Simulation summary

At the r2SCAN meta-GGA level, a (11-20)-oriented surface of W₂CSi (space group P-6m2) (film thickness 7.4 Å) shows a WF of 4.47 eV.